First-principles data

crystal, space group, method, result
cubic Nb2OsTc, Fm-3m, r²SCAN, "ρ_ph(300 K) along the best-conducting direction (r2SCAN) 28.56 μΩ cm; ratio of the largest to the smallest principal resistivity calculated with r2SCAN 1; phonon-limited resistivity at 77 K from the Ziman formula (r2SCAN) 4.03 μΩ cm; r2SCAN relative temperature coefficient of the electron-phonon resistivity, d(ln ρ)/dT, at 300 K 0.37 % per K; Drude scattering time τ at 300 K 5.3 fs; Drude plasma frequency calculated with r2SCAN 5.68 eV"
trigonal CMgN2Ti2, P-3m1, r²SCAN, magnetic moment per atom 0.00 Bohr magnetons per atom